Computed values

Within DFT (PBEsol), NbVF6 (space group No. 139) ((001) plane strained biaxially by +4.5%, remaining dimensions unchanged) is found to have an electronic DOS in a window of about ±0.4 eV centered on the Fermi energy of 0.488 states/eV per atom, a highest Γ-point phonon frequency of the simulation cell of 533.0 1/cm, a largest local magnetic moment (spin contribution) of 2.106 μB, a strain energy of 44.45 meV atom⁻¹ and an average in-plane stress (tensile positive) of 8.799 GPa. Within r2SCAN meta-GGA, ordered In0.2Ga0.8As0.4Sb0.6 (space group No. 44) is found to have a lowest zone-center optical phonon frequency (negative if imaginary) of 43.40 1/cm. PbHg4Se4Te (space group I-4m2) was studied in HISS, where its calculated minimum vertical band gap equals 0.774 eV and its harmonic mean of the directional hole effective masses equals 0.213 mₑ. Within HSE06 hybrid DFT, Te (space group No. 152) (+0.5% [0001] uniaxial strain) is found to have a calculated minimum vertical band gap of 1.016 eV. When unstrained Te (hexagonal, P3121) is measured, the band gap is 0.33 eV.